DFT (PBEsol) predicts that monoclinic Ga2Ag2SeTe3 [#5] has a ΔH_f of -0.26 eV per atom.

hybrid DFT (HSE06) gives trigonal Al2B4As3Sb3 [#156] a ΔH_f of 0.03 eV per atom.

HSE06+D3(BJ) gives InAl2GaTeSe3 [Cm] a ΔH_f of -0.61 eV per atom.

DFT (PBEsol) gives tetragonal Ga2AgY3 [#123] a ΔH_f of -0.54 eV per atom.

SCAN+rVV10 gives hexagonal AlMoTi [#194] a ΔH_f of -0.30 eV per atom.

RPA@r2SCAN gives cubic Zr4CN3 [#221] a ΔH_f of -1.66 eV per atom.

DFT (PBEsol) gives Ni7PdSi4 [I-42m] a ΔH_f of -0.45 eV per atom.

hybrid DFT (HSE06) predicts that orthorhombic WMo2Ta6Ti3 [#71] has a ΔH_f of -0.04 eV per atom.

DFT (PBEsol) predicts that orthorhombic Al3GaP3Sb [#38] has a ΔH_f of -0.35 eV per atom.

DFT (r2SCAN) gives tetragonal InLi2CaS4 [#121] a ΔH_f of -1.25 eV per atom.

PET-MAD-S 1.6 (machine-learned potential) predicts that AgF2H [P63/mmc] has a ΔH_f of -1.40 eV per atom.

hybrid DFT (HSE06) gives tetragonal InCu2BaS4 [#121] (remark: doubtful: it includes the strain energy of another functional's geometry) a ΔH_f of -0.88 eV per atom.

PET-OMat-S (machine-learned potential) gives trigonal ZnCd2S2Te [#156] a ΔH_f of -0.53 eV per atom.

r2SCAN+rVV10 gives tetragonal PbSnSeTe [#129] a ΔH_f of -0.47 eV per atom.

DFT (PBEsol) gives CsLuS2 [P63/mmc] a ΔH_f of -1.86 eV per atom.

DFT (r2SCAN) gives orthorhombic SnZr4Ge [#74] a ΔH_f of -0.61 eV per atom.

DFT (PBEsol) gives orthorhombic In4GaAs5 [#44] a ΔH_f of -0.21 eV per atom.

rSCAN predicts that trigonal IrNaSe2 [#164] has a ΔH_f of -0.74 eV per atom.

hybrid DFT (HSE06) predicts that rhombohedral Zr2Y [#166] has a ΔH_f of 0.12 eV per atom.

DFT-LDA predicts that monoclinic GaBrI2 [#12] has a ΔH_f of -0.91 eV per atom.

PET-MAD-S 1.6+D3(BJ) (machine-learned potential) gives cubic RhNaCs2F6 [#225] a ΔH_f of -2.70 eV per atom.

r2SCAN+rVV10 predicts that TiPt3S8 [P-3m1] (remark: doubtful: it includes the strain energy of another functional's geometry) has a ΔH_f of -0.77 eV per atom.

DFT-LDA gives trigonal GaZn2Sc3 [#164] a ΔH_f of -0.50 eV per atom.

MACE-MPA-0 (machine-learned potential) gives tetragonal AgAu4Ni [#123] a ΔH_f of 0.01 eV per atom.

hybrid DFT (HSE06) gives hexagonal Zr3Sc [#187] a ΔH_f of -0.01 eV per atom.

DFT-LDA predicts that orthorhombic Cu4AuLi5 [#65] has a ΔH_f of -0.13 eV per atom.

SOGGA gives tetragonal La2CuN2 [#139] a ΔH_f of -1.10 eV per atom.

DFT (r2SCAN) gives Sr3Sb2O8 [R-3m] a ΔH_f of -2.31 eV per atom.

DFT (r2SCAN) predicts that zinc rhodium oxide spinel has a ΔH_f of -1.14 eV per atom.

WC gives orthorhombic PtW [#51] (remark: doubtful: it includes the strain energy of another functional's geometry) a ΔH_f of -0.26 eV per atom.

hybrid DFT (HSE06) gives C15 NbCo2 [Fd-3m] a ΔH_f of 0.41 eV per atom. In experiments on it, the formation enthalpy is -13.7 kcal/mol, or -0.198 eV/atom (298 K).

hybrid DFT (HSE06) gives tetragonal InAgTi2 [#123] (remark: doubtful: it includes the strain energy of another functional's geometry) a ΔH_f of -0.14 eV per atom.